Computed values

PBEsol on r2SCAN+rVV10 geometries predicts that a substrate-free HfO₂ film with a thickness of 6 cation layers, cut parallel to the (001) plane of the polar Pca21 crystal (1 Zr_Hf per 1×2 surface cell (52 Å²) in cation layer 1 from the P+ surface, 2 × (OH⁻ on P+, H⁺ on P−) adsorbed per cell, polar axis ∥ [001]) (remark: not checked against measurements) has a solution energy (taking up monoclinic ZrO2 and giving off monoclinic HfO2) of -0.094 eV per Zr.